First-principles data

crystal  space group  system  method  remark  result
wurtzite GaN  P6₃mc  point defect Sr_Ga, charge 0, spin 1/2, about Cs symmetry, nucleus: Ga with 4 N at 1.94 to 2.00 Å, 4.94 Å from the atom with the most spin  hybrid DFT (HSE06)  the isotropic part lacks core polarization  isotropic ⁶⁹Ga hyperfine coupling a -4.69 MHz; axial ⁶⁹Ga hyperfine coupling b (A∥ = a + 2b) 0.17 MHz
cation–anion co-doped tetragonal ZrO₂ (P42/nmc) with Sc on 6.25% of cation sites and H on 3.12% of anion sites  -  zero stress, one Zr₃₀Sc₂O₆₂H₂ special quasirandom structure (SQS)  DFT (PBEsol)  not checked against measurements  shortest edge of the pseudocubic cell 5.064 Å; middle edge of the pseudocubic cell 5.064 Å; longest edge of the pseudocubic cell 5.163 Å
first intermediate in the aqueous cleavage of the Ge-Ge bond of Ge(OH)-Ge at a corner of a ten-atom cage cut from germanium and capped with H, as on a (111) face (a cluster model of germanium) by HF2⁻  -  3 further explicit waters, etchant at 1 mol/L, associative path; at this point: adduct  B3LYP-D4/C-PCM  -  Ge-Ge distance (bond to the leaving group) 2.536 Å; Ge-F distance (new bond) 2.138 Å; angle between the new bond and the bond to the leaving group 168 degrees
bare bixbyite Sc₂O₃(111) surface  -  reaction Sc(CH3COO)3* + 3 H* (on O) → Sc vacancy holding 3 H + Sc(CH3COO)3(g) at a top Sc atom (originally bonded to 5 O), cell area 1.67 nm²  ωB97M-V//r2SCAN+rVV10  not checked against measurements; a state may be metastable  desorption energy of the etch product 6.07 eV
gaseous TaHCl3  -  name: trichlorohydridotantalum  G0W0@ωB97X-D3(BJ)//ωB97X-D3(BJ)  not checked against measurements  binding energy of occupied level 7 (counted from the highest, with levels of like energy grouped) 13.7 eV; binding energy of occupied level 8 (counted from the highest, with levels of like energy grouped) 14.6 eV; binding energy of occupied level 9 (counted from the highest, with levels of like energy grouped) 25.0 eV; binding energy of occupied level 10 (counted from the highest, with levels of like energy grouped) 25.4 eV
OH-terminated α-cristobalite SiO₂(101), 4.9 single SiOH/nm²  -  reaction O-Ni(C5H5)* + H2S → O-Ni(SH)* + CpH (co-reactant's ligand exchange; following O-H* + NiCp2 → O-Ni(C5H5)* + CpH; the grafted Ni is bonded to one O of the surface), surface supercell of 1.63 nm²  transition-state theory on rev-vdW-DF2//r2SCAN+rVV10  r2SCAN+rVV10 missed its lab check on barriers; a spin crossing wasn't calculated; the products lie above the transition state  log10 of the rate constant of crossing the barrier in s⁻¹ (from the adsorbed state, 300 °C) 5.5; log10 of the rate constant of crossing the barrier in s⁻¹ (from the adsorbed state, 400 °C) 6.6
a-InGaZnO (In:Ga:Zn = 1:3:2)  -  Zn atom (bonded to 4 O; 3.59 Å from the defect) at an O vacancy with one H 3.6 Å away (charge -1; as H on metal; the missing O was bonded to 1 Ga and 3 Zn; the metals nearest to the vacant site are Zn at 1.2 Å, Ga at 1.6 Å, Zn at 2.4 Å, Ga at 3.0 Å and Ga at 3.5 Å)  DFT (r2SCAN)  such values missed their lab check; a learned potential made the glass; metals trap two of the electrons, and in HSE06 such forms are almost never as stable as charge +1  quadrupole coupling C_Q of ⁶⁷Zn 14.8 MHz; field-gradient asymmetry η 0.64
rutile TiO₂  P4₂/mnm  point defect Ir_Ti, paramagnetic S = 1/2 center, net charge 0, roughly C2h geometry  hybrid DFT (HSE06)  -  net spin on all the Ir atoms 0.67 electrons; net spin on all the O atoms 0.33 electrons; net spin on all the Ti atoms 0.00 electrons
amorphous In-Ga oxide (In:Ga = 2:1)  -  O atom (bonded to 2 In and 1 Ga; 2.75 Å from the defect) at an O vacancy holding one H (charge +1; as H on metal; the missing O was bonded to 2 In and 1 Ga; nearest metals In at 1.9 Å, Ga at 2.0 Å, In at 2.5 Å, In at 3.4 Å and In at 3.4 Å)  DFT (r2SCAN)  such values missed their lab check; a learned potential made the glass  quadrupole coupling C_Q of ¹⁷O 4.23 MHz; field-gradient asymmetry η 0.45
O vacancy near the amorphous SiO₂/β-Ga₂O₃(2̄01) interface  -  5.1 Å into the amorphous SiO2 from interface 1, total charge 0, reaction: Si-Si + H2 → Si-H + H-Si  r2SCAN+rVV10  one path at one site in one model; not checked against measurements  reverse barrier 2.53 eV
Au4 adsorbed on single-layer 1T-SnS₂  -  unreacted on the surface  r2SCAN+rVV10  this method missed its lab check  energy of the heaped or upright form less the flat-lying form -0.86 eV
dissociation of adsorbed SiH₃Cl into adsorbed SiH₂Cl and H on PF₃-precovered Ni/Si-terminated NiSi(111) (2.6 PF₃/nm²)  -  A = 1.16 nm²  r2SCAN+rVV10//rev-vdW-DF2  the same calculation in rev-vdW-DF2 missed its lab check on clean surfaces' barriers; an adsorbed state may be short-lived  activation barrier from the adsorbed reactant 0.48 eV